Relaxed structures from a DFT study of Ti substituting for Hf at the (011) twin boundary in monoclinic HfO2

They can include metastable forms and reference structures, such as a clean host or a free molecule. Learned potentials proposed many of the starting structures, and made any amorphous part.

A periodic cell (Hf79O160Ti), relaxed in r2SCAN:
240
Lattice="-3.3708 10.3634 -10.4455 3.3708 10.3634 10.4455 14.469 0 5.2227" pbc="T T T"
O -1.936 10.746 -9.171
O 0.406 10.246 -8.232
Hf -1.14 11.362 -7.253
Hf 1.087 8.77 -6.808
O 2.809 9.852 -6.533
O -0.479 7.65 -5.833
O -0.486 12.825 -5.843
O 0.014 10.319 -5.611
O 5.127 10.322 -5.608
O 1.832 8.117 -4.91
O 1.825 13.305 -4.907
Hf 3.556 9.201 -4.633
Hf 8.707 9.238 -4.617
Hf 0.657 6.609 -4.196
Hf 0.656 11.789 -4.2
Hf 5.772 11.796 -4.194
O 2.375 5.52 -3.909
O 2.38 10.711 -3.922
O 7.487 10.709 -3.921
O 9.369 12.872 -3.265
O -0.912 7.728 -3.222
O 4.197 7.727 -3.22
O 9.315 7.727 -3.221
O -0.914 12.912 -3.227
O 4.196 12.91 -3.22
O -0.424 5.052 -2.994
O -0.421 10.24 -2.997
O 4.69 10.242 -2.996
O 9.814 10.236 -2.992
O -0.421 15.425 -2.996
O 4.69 15.422 -2.997
O 11.606 12.421 -2.36
O 1.394 7.25 -2.292
O 6.511 7.257 -2.294
O 1.393 12.436 -2.295
O 6.524 12.452 -2.307
Hf 3.114 6.167 -2.014
Hf 8.236 6.179 -2.021
Hf 3.118 11.358 -2.021
Hf 8.259 11.356 -2.045
Hf 3.118 16.546 -2.02
Hf 0.203 3.574 -1.589
Hf 0.221 8.766 -1.585
Hf 5.34 8.771 -1.587
Hf 10.446 8.774 -1.595
Hf 5.339 13.947 -1.589
Hf 10.448 13.937 -1.612
Hf 0.223 13.951 -1.588
O 1.93 4.651 -1.283
O 7.059 4.667 -1.309
O 1.946 9.844 -1.31
O 12.176 9.847 -1.317
O 7.064 9.853 -1.314
O 1.946 15.03 -1.313
O 7.057 15.035 -1.309
O 3.758 2.47 -0.609
O 3.765 7.645 -0.611
O 8.877 7.652 -0.611
O 3.764 12.833 -0.611
O 8.88 12.837 -0.631
O 3.754 18.026 -0.603
O 4.246 5.13 -0.376
O 9.371 5.139 -0.386
O 4.255 10.319 -0.384
O 9.374 10.323 -0.386
O 4.256 15.509 -0.387
O 9.375 15.498 -0.391
O 0.924 2.865 0.346
O 6.073 2.939 0.316
O 0.962 8.115 0.317
O 6.074 8.124 0.316
O 11.187 8.126 0.317
O 0.96 13.307 0.316
O 6.075 13.303 0.312
O 11.2 13.28 0.283
O 0.959 18.497 0.326
O 6.075 18.485 0.314
Hf 2.683 4.015 0.599
Hf 7.801 4.02 0.591
Hf 2.685 9.2 0.59
Hf 7.799 9.206 0.585
Hf 12.91 9.2 0.589
Hf 2.686 14.386 0.589
Hf 7.799 14.387 0.585
Hf 12.907 14.381 0.585
Hf 2.671 19.575 0.586
Hf 4.903 1.431 1.024
Hf 4.902 6.613 1.025
Hf 10.014 6.615 1.024
Hf 4.901 11.794 1.025
Hf 10.014 11.793 1.019
Hf 4.899 16.979 1.027
Hf 10.013 16.973 1.023
O 1.497 5.508 1.306
O 6.623 5.529 1.301
O 11.74 5.535 1.297
O 1.512 10.712 1.3
O 6.623 10.713 1.302
O 11.738 10.711 1.3
O 1.513 15.9 1.297
O 6.625 15.896 1.302
O 11.736 15.889 1.3
O 3.32 2.543 1.996
O 8.441 2.546 2.003
O 3.324 7.723 2.001
O 8.44 7.73 2
O 3.328 12.911 2
O 8.445 12.912 1.992
O 3.327 18.099 2.001
O 8.446 18.093 2.003
O 3.816 5.052 2.222
O 8.935 5.059 2.226
O 3.821 10.238 2.228
O 8.936 10.242 2.225
O 3.822 15.424 2.226
O 8.936 15.424 2.225
O 5.632 2.071 2.927
O 10.754 2.074 2.932
O 5.636 7.255 2.927
O 10.751 7.257 2.927
O 5.641 12.442 2.924
O 10.757 12.448 2.917
O 5.639 17.625 2.927
O 10.757 17.623 2.925
Hf 7.365 0.994 3.204
Hf 2.247 6.173 3.204
Hf 7.363 6.177 3.201
Hf 12.473 6.174 3.203
Hf 2.249 11.358 3.202
Hf 7.363 11.358 3.2
Hf 12.475 11.359 3.199
Hf 2.248 16.542 3.2
Hf 7.365 16.546 3.202
Hf 12.48 16.548 3.203
Hf 4.463 3.583 3.638
Hf 9.58 3.586 3.639
Hf 4.464 8.766 3.64
Hf 9.577 8.768 3.636
Hf 4.467 13.951 3.637
Hf 9.58 13.953 3.635
Hf 9.599 19.136 3.649
O 6.184 4.666 3.913
O 11.306 4.662 3.909
O 6.188 9.848 3.913
O 11.301 9.851 3.912
O 6.188 15.037 3.916
O 11.303 15.035 3.912
O 11.332 20.215 3.921
O 8.002 2.47 4.614
O 13.12 2.489 4.606
O 2.892 7.647 4.614
O 8.006 7.649 4.612
O 13.118 7.649 4.612
O 2.895 12.832 4.612
O 8.008 12.834 4.608
O 13.12 12.833 4.61
O 8.015 18.02 4.612
O 13.128 18.031 4.615
O 3.381 5.136 4.838
O 8.496 5.137 4.837
O 13.619 5.137 4.839
O 3.385 10.319 4.844
O 8.499 10.321 4.837
O 13.613 10.319 4.838
O 3.386 15.502 4.838
O 8.501 15.507 4.839
O 13.611 15.51 4.837
O 10.318 2.939 5.536
O 5.203 8.122 5.54
O 10.316 8.123 5.538
O 5.208 13.302 5.535
O 10.319 13.303 5.535
O 10.332 18.495 5.544
Hf 6.924 4.022 5.814
Hf 12.059 3.994 5.809
Hf 6.929 9.2 5.814
Hf 12.039 9.202 5.813
Hf 6.931 14.387 5.812
Hf 12.041 14.386 5.812
Hf 9.15 6.606 6.249
Hf 14.252 6.609 6.247
Hf 4.033 11.794 6.248
Hf 9.145 11.793 6.247
Hf 14.257 11.793 6.248
Hf 9.153 16.988 6.248
Ti 14.342 1.469 6.258
Hf 4.025 6.614 6.252
Hf 14.255 16.977 6.251
O 5.749 5.534 6.527
O 10.87 5.525 6.52
O 5.754 10.712 6.524
O 10.868 10.714 6.524
O 10.867 15.893 6.526
O 2.455 7.734 7.226
O 7.571 7.729 7.227
O 12.685 7.726 7.222
O 2.459 12.911 7.221
O 7.573 12.911 7.222
O 12.684 12.911 7.223
O 13.171 5.046 7.445
O 8.066 10.242 7.449
O 13.18 15.422 7.448
O 2.952 10.247 7.465
O 13.177 10.239 7.45
O 8.061 15.423 7.455
O 9.881 7.257 8.149
O 4.771 12.445 8.149
O 9.881 12.439 8.149
O 14.992 7.249 8.151
O 4.762 7.266 8.156
O 14.994 12.436 8.15
O 14.995 17.619 8.151
Hf 11.603 6.173 8.42
Hf 6.493 11.363 8.422
Hf 11.606 11.358 8.426
Hf 3.594 8.783 8.87
Hf 8.707 8.769 8.861
Hf 13.821 8.766 8.861
Hf 13.82 13.948 8.859
Hf 8.709 13.95 8.859
O 15.547 4.65 9.123
O 5.325 9.849 9.135
O 10.432 9.849 9.137
O 15.546 9.846 9.135
O 15.546 15.027 9.131
O 12.248 7.649 9.835
O 12.249 12.831 9.836
O 7.628 10.324 10.062
O 12.743 10.318 10.063
O 14.559 8.121 10.761
O 14.558 13.305 10.762
Hf 11.172 9.2 11.039
Hf 16.279 9.207 11.043
Hf 16.281 14.385 11.033
Hf 13.392 11.79 11.478
O 9.991 10.707 11.751
O 15.114 10.716 11.753
O 12.309 10.241 12.677
Hf 15.863 11.373 13.673
O 17.018 10.393 15.334

A periodic cell (Hf107O216Ti), relaxed in r2SCAN:
324
Lattice="9.3556 -7.3571 0 5.9847 7.3571 0 -0.0218 0.1695 32.8333" pbc="T T T"
O 6.687 -4.27 0.122
O 11.8 -4.27 0.122
O 7.559 3.087 0.122
O 4.461 -0.782 0.271
O 9.574 -0.782 0.271
O 14.688 -0.782 0.271
Hf 3.457 1.221 0.308
Hf 8.571 1.221 0.308
Hf 13.684 1.221 0.308
O 9.178 -4.498 0.37
Hf 8.359 -2.58 0.368
O 4.935 2.86 0.37
O 10.049 2.859 0.371
Hf 4.117 4.777 0.368
Hf 9.23 4.777 0.368
O 1.581 0.791 0.924
O 6.695 0.792 0.923
O 11.808 0.792 0.924
O 7.235 -1.798 1.809
O 12.348 -1.798 1.809
O 8.106 5.558 1.808
O 8.562 -6.253 2.131
O 4.32 1.104 2.131
O 9.433 1.104 2.132
Hf 10.301 -4.843 2.179
O 4.498 -2.734 2.153
O 9.611 -2.734 2.152
Hf 6.059 2.514 2.18
Hf 11.172 2.514 2.18
O 5.369 4.623 2.153
Hf 5.613 -0.71 2.358
Hf 10.727 -0.71 2.358
Hf 6.485 6.647 2.358
O 6.924 -4.266 3.013
O 2.682 3.091 3.012
O 7.795 3.091 3.014
O 1.486 0.784 3.392
O 6.599 0.784 3.392
O 11.713 0.784 3.393
Hf 8.069 -2.626 3.668
Hf 13.183 -2.626 3.668
Hf 8.941 4.731 3.668
O 3.994 -0.701 3.905
O 9.107 -0.701 3.906
O 14.221 -0.702 3.905
O 9.205 -4.486 4.07
Hf 3.351 1.331 4.058
Hf 8.463 1.331 4.059
Hf 13.578 1.331 4.058
O 4.962 2.871 4.071
O 10.075 2.871 4.071
O 6.293 -1.741 4.174
O 11.406 -1.742 4.173
O 7.164 5.617 4.173
O 2.277 2.092 5.62
O 7.388 2.09 5.623
O 12.503 2.092 5.621
O 3.59 -2.569 5.699
O 8.701 -2.569 5.7
O 4.46 4.788 5.699
Hf 5.191 -1.076 5.768
Hf 10.304 -1.076 5.768
Hf 6.062 6.281 5.768
O 8.766 -6.396 5.859
O 4.524 0.961 5.86
O 9.637 0.961 5.86
Hf 9.844 -4.436 6.13
Hf 5.601 2.922 6.132
Hf 10.715 2.921 6.131
O 5.876 -2.841 6.741
O 10.989 -2.841 6.739
O 1.817 -0.485 6.68
O 6.929 -0.485 6.682
O 12.044 -0.486 6.679
O 6.749 4.516 6.737
Hf 2.956 1.087 7.373
Hf 8.069 1.087 7.378
Hf 13.182 1.086 7.374
O 8.279 -4.329 7.624
Hf 7.641 -2.285 7.641
Hf 12.753 -2.285 7.642
O 4.036 3.028 7.623
O 9.149 3.027 7.625
Hf 8.512 5.072 7.641
O 4.093 -0.803 7.75
O 9.207 -0.801 7.748
O 14.321 -0.804 7.747
O 10.552 -5.379 7.93
O 6.311 1.982 7.939
O 11.422 1.977 7.933
O 11.613 -1.651 9.216
O 6.502 -1.646 9.217
O 7.37 5.7 9.213
O 3.605 1.13 9.4
O 8.71 1.128 9.405
O 13.829 1.126 9.399
Hf 9.413 -4.746 9.51
O 3.66 -2.702 9.531
O 8.773 -2.7 9.529
Hf 5.169 2.613 9.518
Hf 10.281 2.609 9.514
O 4.53 4.655 9.529
Hf 4.741 -0.76 9.778
Hf 9.852 -0.757 9.778
Hf 5.614 6.598 9.776
O 6.059 -4.187 10.413
O 11.177 -4.186 10.408
O 6.924 3.166 10.438
O 0.771 0.813 10.456
O 5.876 0.813 10.477
O 10.997 0.812 10.461
Hf 7.208 -2.593 11.023
Hf 12.322 -2.594 11.025
Hf 8.082 4.763 11.028
O 3.171 -0.635 11.287
O 8.288 -0.629 11.295
O 13.398 -0.641 11.293
O 8.347 -4.468 11.445
Hf 2.511 1.402 11.38
Hf 7.608 1.401 11.404
Hf 12.734 1.398 11.382
O 9.217 2.883 11.45
O 5.425 -1.756 11.529
O 10.538 -1.755 11.527
O 4.106 2.898 11.458
O 6.296 5.604 11.521
O 10.748 -5.305 12.957
O 6.486 2.042 13.015
O 11.624 2.049 12.964
O 12.957 -2.557 13.093
O 7.855 -2.538 13.076
Hf 4.337 -1.013 13.095
Hf 9.465 -1.008 13.098
O 8.733 4.809 13.072
Hf 5.218 6.332 13.096
O 3.7 1.022 13.243
O 8.799 1.029 13.258
O 13.927 1.016 13.254
Hf 8.983 -4.394 13.472
Hf 4.72 2.966 13.503
Hf 9.857 2.954 13.475
O 1.093 -0.48 13.769
O 6.204 -0.467 13.781
O 11.326 -0.477 13.788
O 5.029 -2.776 14.119
O 10.148 -2.771 14.11
O 5.915 4.576 14.097
Hf 2.068 1.037 14.779
Hf 7.18 1.038 14.807
Hf 12.321 1.017 14.787
O 7.426 -4.281 14.981
Hf 6.744 -2.183 14.994
Hf 11.863 -2.218 15.026
O 3.392 -0.776 15.028
O 8.504 -0.771 15.025
O 13.618 -0.818 15.038
O 3.172 3.027 15.007
O 8.3 3.072 14.996
Hf 7.61 5.184 15.022
O 9.807 -5.206 15.304
O 10.689 2.107 15.32
O 5.524 2.183 15.424
O 6.156 -0.382 16.233
O 1.044 -0.314 16.227
O 11.291 -0.461 16.256
Hf 8.666 -4.473 16.74
Ti 4.344 2.749 16.716
Hf 9.555 2.889 16.742
O 7.952 -2.527 16.785
Hf 4.283 -0.882 16.844
Hf 9.384 -0.882 16.842
O 3.264 1.139 16.84
O 8.361 1.119 16.844
O 13.461 1.121 16.838
O 3.782 4.662 16.796
O 8.859 4.831 16.788
Hf 5.172 6.449 16.837
O 5.369 -2.713 16.914
O 10.464 -2.744 16.904
O 6.332 4.737 16.876
O 5.525 2.158 18.121
O 9.807 -5.256 18.221
O 10.699 2.101 18.216
Hf 6.679 -2.381 18.505
Hf 11.799 -2.417 18.464
O 13.302 -0.886 18.546
Hf 7.561 4.979 18.497
O 7.412 -4.354 18.64
O 3.073 -0.845 18.576
O 8.175 -0.846 18.577
O 8.287 3.002 18.627
Hf 2.078 1.037 18.739
Hf 7.171 1.046 18.693
Hf 12.322 1.014 18.716
O 3.127 2.963 18.65
O 10.808 -0.568 18.929
O 5.674 -0.541 18.919
O 6.56 6.8 18.942
O 5.067 -2.927 19.688
O 10.179 -2.933 19.68
O 5.942 4.426 19.674
Hf 4.706 2.871 20.041
Hf 8.972 -4.501 20.078
Hf 9.848 2.848 20.077
O 13.84 0.948 20.277
O 3.621 0.959 20.299
O 8.719 0.966 20.272
Hf 4.247 -1.086 20.398
Hf 9.37 -1.085 20.384
Hf 5.123 6.26 20.385
O 7.811 -2.533 20.497
O 12.921 -2.541 20.483
O 6.347 1.702 20.544
O 8.688 4.824 20.504
O 10.594 -5.682 20.597
O 11.469 1.675 20.589
O 5.549 -1.443 21.911
O 10.659 -1.444 21.91
O 6.416 5.909 21.911
O 8.298 -4.507 22.089
O 9.17 2.849 22.087
O 4.057 2.863 22.079
Hf 2.493 1.4 22.18
Hf 7.589 1.399 22.152
Hf 12.711 1.393 22.175
O 3.162 -0.62 22.29
O 8.276 -0.613 22.277
O 13.389 -0.622 22.282
Hf 7.164 -2.578 22.504
Hf 12.278 -2.578 22.5
Hf 8.035 4.778 22.505
O 5.919 -4.127 22.899
O 11.033 -4.126 22.9
O 6.79 3.228 22.89
O 0.848 0.855 23.303
O 5.951 0.859 23.277
O 11.073 0.855 23.301
Hf 4.73 -0.689 23.743
Hf 9.839 -0.689 23.739
Hf 5.601 6.666 23.741
Hf 9.403 -4.679 24.048
O 3.624 -2.651 23.962
O 8.736 -2.65 23.959
Hf 5.16 2.683 24.041
Hf 10.271 2.677 24.046
O 4.493 4.707 23.961
O 8.705 1.224 24.148
O 3.6 1.228 24.154
O 13.824 1.223 24.154
O 6.372 -1.788 24.322
O 11.483 -1.792 24.321
O 7.239 5.561 24.324
O 10.647 -5.07 25.601
O 6.402 2.283 25.595
O 11.517 2.285 25.6
O 4.063 -0.726 25.767
O 9.176 -0.727 25.766
O 14.289 -0.729 25.767
Hf 7.615 -2.186 25.881
Hf 12.726 -2.186 25.879
Hf 8.486 5.171 25.881
O 8.282 -4.213 25.964
O 4.039 3.145 25.965
O 9.152 3.143 25.964
Hf 2.932 1.186 26.185
Hf 8.044 1.185 26.181
Hf 13.157 1.184 26.184
O 1.701 -0.362 26.624
O 6.815 -0.362 26.625
O 11.928 -0.363 26.625
O 5.98 -2.735 27.02
O 11.093 -2.735 27.022
O 6.852 4.621 27.02
Hf 9.854 -4.285 27.427
Hf 5.611 3.071 27.425
Hf 10.725 3.071 27.426
O 8.74 -6.244 27.643
O 4.498 1.113 27.644
O 9.611 1.113 27.643
O 3.601 -2.354 27.836
O 8.714 -2.354 27.837
Hf 5.176 -0.901 27.751
Hf 10.288 -0.901 27.751
O 4.472 5.003 27.837
Hf 6.046 6.456 27.751
O 2.115 1.935 28.009
O 7.229 1.936 28.006
O 12.342 1.935 28.008
O 6.41 -1.193 29.339
O 11.524 -1.192 29.339
O 7.282 6.165 29.339
O 9.211 -4.322 29.433
O 4.969 3.035 29.431
O 10.082 3.035 29.432
Hf 7.654 -5.765 29.54
Hf 3.412 1.592 29.54
Hf 8.524 1.592 29.538
O 4.041 -0.46 29.646
O 9.154 -0.46 29.646
O 14.268 -0.46 29.646
Hf 8.043 -2.356 29.854
Hf 13.157 -2.356 29.854
Hf 8.914 5.001 29.854
O 6.823 -3.921 30.206
O 11.937 -3.921 30.206
O 7.694 3.436 30.205
O 1.955 1.052 30.977
O 7.067 1.052 30.975
O 12.181 1.052 30.977
Hf 5.566 -0.529 31.205
Hf 10.679 -0.529 31.204
Hf 6.437 6.828 31.204
O 4.475 -2.512 31.31
O 9.589 -2.512 31.31
O 5.346 4.845 31.31
O 8.824 -5.981 31.368
Hf 10.373 -4.475 31.448
O 4.581 1.377 31.368
O 9.695 1.376 31.367
Hf 6.131 2.882 31.448
Hf 11.244 2.882 31.448
O 7.198 -1.595 31.722
O 12.311 -1.595 31.722
O 8.069 5.762 31.722

A periodic cell (Hf107O216Ti), relaxed in r2SCAN:
324
Lattice="9.3556 -7.3571 0 5.9847 7.3571 0 -0.0218 0.1695 32.8333" pbc="T T T"
O 6.683 -4.263 0.131
O 11.797 -4.263 0.13
O 7.555 3.094 0.13
O 4.463 -0.774 0.271
O 9.576 -0.774 0.271
O 14.69 -0.774 0.271
Hf 3.456 1.227 0.303
Hf 8.569 1.227 0.303
Hf 13.683 1.227 0.303
O 9.175 -4.49 0.366
Hf 8.364 -2.571 0.369
O 4.933 2.867 0.366
O 10.046 2.867 0.366
Hf 4.122 4.786 0.369
Hf 9.236 4.785 0.369
O 1.58 0.795 0.919
O 6.694 0.795 0.919
O 11.807 0.795 0.919
O 7.238 -1.789 1.806
O 12.351 -1.789 1.806
O 8.109 5.568 1.806
O 8.563 -6.243 2.125
O 4.502 -2.726 2.148
O 9.615 -2.726 2.148
O 4.321 1.114 2.126
O 9.434 1.114 2.125
O 5.373 4.631 2.148
Hf 10.305 -4.834 2.173
Hf 6.063 2.523 2.173
Hf 11.176 2.522 2.172
Hf 5.615 -0.701 2.353
Hf 10.729 -0.701 2.353
Hf 6.486 6.656 2.353
O 6.926 -4.257 3.008
O 2.683 3.101 3.008
O 7.797 3.101 3.009
O 1.487 0.793 3.386
O 6.601 0.793 3.386
O 11.714 0.793 3.386
Hf 8.071 -2.617 3.663
Hf 13.184 -2.617 3.662
Hf 8.942 4.74 3.662
O 3.996 -0.693 3.898
O 9.109 -0.693 3.898
O 14.223 -0.693 3.898
O 9.207 -4.477 4.062
Hf 3.353 1.34 4.051
Hf 8.467 1.34 4.051
Hf 13.58 1.34 4.05
O 4.965 2.88 4.062
O 10.078 2.88 4.062
O 6.294 -1.733 4.167
O 11.408 -1.733 4.168
O 7.166 5.624 4.166
O 2.279 2.104 5.612
O 7.392 2.102 5.612
O 12.506 2.104 5.611
O 3.591 -2.56 5.691
O 8.704 -2.56 5.691
O 4.461 4.797 5.691
O 8.768 -6.386 5.849
Hf 5.192 -1.066 5.76
Hf 10.305 -1.066 5.76
O 4.526 0.971 5.85
O 9.639 0.971 5.85
Hf 6.064 6.291 5.759
Hf 9.846 -4.427 6.121
Hf 5.604 2.93 6.121
Hf 10.717 2.93 6.121
O 5.877 -2.832 6.732
O 10.99 -2.832 6.733
O 1.821 -0.476 6.665
O 6.933 -0.476 6.667
O 12.046 -0.476 6.668
O 6.748 4.525 6.731
Hf 2.957 1.096 7.364
Hf 8.07 1.096 7.364
Hf 13.184 1.097 7.362
O 8.28 -4.319 7.613
Hf 7.642 -2.275 7.63
Hf 12.756 -2.275 7.628
O 4.037 3.037 7.612
O 9.151 3.036 7.613
Hf 8.515 5.081 7.628
O 4.096 -0.792 7.736
O 9.21 -0.792 7.737
O 14.323 -0.791 7.734
O 10.551 -5.375 7.921
O 6.309 1.984 7.922
O 11.423 1.984 7.921
O 6.503 -1.635 9.204
O 11.616 -1.635 9.204
O 7.376 5.722 9.2
O 3.604 1.138 9.387
O 8.717 1.136 9.388
O 13.83 1.139 9.386
Hf 9.414 -4.733 9.5
O 3.662 -2.691 9.513
O 8.774 -2.688 9.515
Hf 5.169 2.623 9.5
Hf 10.284 2.622 9.499
O 4.531 4.668 9.511
Hf 4.742 -0.747 9.764
Hf 9.855 -0.749 9.766
Hf 5.615 6.609 9.759
O 6.063 -4.177 10.394
O 11.18 -4.177 10.389
O 6.936 3.178 10.394
O 0.765 0.824 10.458
O 5.88 0.825 10.457
O 10.995 0.823 10.456
Hf 7.208 -2.583 11.011
Hf 12.322 -2.582 11.005
Hf 8.083 4.772 11.006
O 3.171 -0.625 11.274
O 8.284 -0.623 11.279
O 13.404 -0.62 11.273
O 8.351 -4.45 11.431
Hf 2.505 1.414 11.374
Hf 7.62 1.414 11.369
Hf 12.736 1.414 11.365
O 4.109 2.907 11.434
O 9.224 2.9 11.432
O 10.532 -1.754 11.517
O 5.422 -1.749 11.512
O 6.291 5.597 11.504
O 10.759 -5.267 12.951
O 6.52 2.077 12.961
O 11.634 2.078 12.958
O 7.842 -2.538 13.067
O 12.965 -2.526 13.056
Hf 4.338 -0.999 13.077
Hf 9.447 -0.994 13.082
O 8.717 4.815 13.057
Hf 5.235 6.37 13.068
O 3.706 1.037 13.229
O 8.811 1.04 13.236
O 13.932 1.045 13.226
Hf 8.984 -4.39 13.464
Hf 4.747 2.969 13.466
Hf 9.852 2.963 13.465
O 1.114 -0.446 13.722
O 11.314 -0.442 13.741
O 6.2 -0.45 13.759
O 5.02 -2.767 14.098
O 10.125 -2.75 14.124
O 5.89 4.613 14.113
Hf 2.094 1.043 14.785
Hf 7.187 1.05 14.783
Hf 12.311 1.051 14.764
Hf 11.872 -2.18 14.93
O 3.186 3.077 14.949
O 7.454 -4.288 15.001
Hf 6.723 -2.172 14.982
O 3.38 -0.791 14.998
O 8.482 -0.769 15.006
O 13.595 -0.762 14.983
O 8.319 3.091 14.997
Hf 7.618 5.188 14.973
O 9.823 -5.222 15.313
O 10.691 2.133 15.319
O 5.575 2.153 15.319
O 0.985 -0.453 16.173
O 11.237 -0.466 16.217
O 6.117 -0.421 16.227
O 12.99 -2.537 16.738
Hf 8.723 -4.439 16.755
O 7.893 -2.524 16.758
Hf 9.357 -0.884 16.82
Hf 14.46 -0.893 16.793
Hf 4.215 -0.811 16.845
O 3.238 1.115 16.778
Hf 4.382 2.868 16.756
Hf 9.576 2.938 16.755
O 8.778 4.867 16.798
O 5.285 -2.735 16.945
O 8.368 1.122 16.857
O 13.488 1.114 16.869
O 10.356 -2.777 17.017
O 6.157 4.642 17
O 9.937 -5.324 18.237
O 5.588 2.105 18.216
O 10.719 2.11 18.223
Hf 6.646 -2.372 18.481
Hf 11.779 -2.401 18.499
Hf 7.533 5.002 18.513
O 7.487 -4.34 18.633
O 8.189 -0.869 18.587
O 13.328 -0.887 18.581
O 3.025 -0.766 18.603
O 3.204 3.025 18.64
O 8.309 3.026 18.64
Hf 7.217 1.042 18.728
Hf 12.333 1.015 18.736
O 5.686 -0.545 18.945
Ti 1.937 0.979 18.926
O 10.831 -0.554 18.976
O 6.604 6.851 19.031
O 10.203 -2.951 19.749
O 5.071 -2.918 19.709
O 5.948 4.439 19.735
Hf 8.969 -4.49 20.105
Hf 4.723 2.855 20.069
Hf 9.856 2.863 20.088
O 3.576 0.983 20.316
O 8.745 0.968 20.294
O 13.851 0.96 20.296
Hf 4.239 -1.061 20.392
Hf 9.369 -1.088 20.402
Hf 5.108 6.263 20.425
O 7.812 -2.538 20.511
O 12.914 -2.53 20.52
O 8.686 4.842 20.507
O 1.234 1.625 20.594
O 6.358 1.679 20.598
O 11.49 1.703 20.6
O 5.546 -1.429 21.921
O 10.665 -1.426 21.931
O 6.421 5.922 21.939
O 8.308 -4.503 22.098
O 4.071 2.863 22.109
O 9.178 2.864 22.099
Hf 2.522 1.4 22.212
Hf 7.602 1.406 22.18
Hf 12.714 1.403 22.192
O 3.17 -0.612 22.305
O 8.279 -0.609 22.292
O 13.393 -0.611 22.302
Hf 7.16 -2.565 22.509
Hf 12.276 -2.573 22.518
Hf 8.042 4.789 22.514
O 5.928 -4.119 22.915
O 11.024 -4.124 22.877
O 6.802 3.239 22.914
O 0.856 0.866 23.312
O 5.965 0.867 23.314
O 11.08 0.864 23.318
Hf 4.741 -0.684 23.754
Hf 9.845 -0.683 23.752
Hf 5.612 6.676 23.758
O 3.63 -2.642 23.975
O 8.737 -2.643 23.967
O 4.497 4.718 23.977
Hf 9.408 -4.669 24.057
Hf 5.172 2.695 24.058
Hf 10.277 2.689 24.06
O 3.601 1.237 24.162
O 8.717 1.232 24.166
O 13.834 1.236 24.167
O 6.375 -1.783 24.334
O 11.478 -1.798 24.339
O 7.248 5.571 24.339
O 10.66 -5.053 25.605
O 6.415 2.298 25.612
O 11.526 2.298 25.61
O 4.069 -0.715 25.778
O 9.182 -0.722 25.779
O 14.296 -0.719 25.781
Hf 7.622 -2.179 25.89
Hf 12.734 -2.178 25.891
Hf 8.495 5.181 25.891
O 8.29 -4.204 25.975
O 4.048 3.152 25.975
O 9.159 3.153 25.976
Hf 2.938 1.195 26.197
Hf 8.051 1.193 26.194
Hf 13.164 1.194 26.195
O 1.706 -0.351 26.631
O 6.82 -0.354 26.631
O 11.932 -0.353 26.629
O 5.989 -2.726 27.032
O 11.104 -2.727 27.038
O 6.862 4.632 27.034
Hf 9.862 -4.275 27.435
Hf 5.621 3.082 27.436
Hf 10.733 3.081 27.435
O 8.748 -6.233 27.651
O 4.505 1.124 27.653
O 9.619 1.123 27.651
O 3.609 -2.344 27.844
O 8.721 -2.346 27.844
Hf 5.183 -0.891 27.759
Hf 10.295 -0.892 27.759
O 4.48 5.012 27.844
Hf 6.053 6.466 27.759
O 2.12 1.941 28.016
O 7.234 1.941 28.018
O 12.348 1.942 28.017
O 6.419 -1.18 29.345
O 11.533 -1.178 29.345
O 7.291 6.178 29.345
O 9.218 -4.313 29.439
O 4.976 3.044 29.44
O 10.089 3.044 29.439
Hf 7.662 -5.756 29.546
Hf 3.42 1.601 29.546
Hf 8.533 1.6 29.546
O 4.048 -0.451 29.651
O 9.161 -0.452 29.651
O 14.275 -0.451 29.651
Hf 8.05 -2.346 29.86
Hf 13.163 -2.345 29.859
Hf 8.921 5.012 29.859
O 6.831 -3.912 30.212
O 11.944 -3.912 30.211
O 7.702 3.445 30.212
O 1.967 1.062 30.987
O 7.081 1.062 30.987
O 12.195 1.062 30.988
Hf 5.573 -0.52 31.21
Hf 10.686 -0.52 31.21
Hf 6.444 6.837 31.21
O 4.483 -2.501 31.312
O 9.597 -2.501 31.312
O 5.355 4.856 31.312
O 8.834 -5.974 31.368
O 4.591 1.383 31.369
O 9.705 1.383 31.368
Hf 6.134 2.892 31.45
Hf 11.248 2.891 31.45
Hf 10.377 -4.466 31.45
O 7.204 -1.588 31.725
O 12.317 -1.588 31.725
O 8.075 5.769 31.725
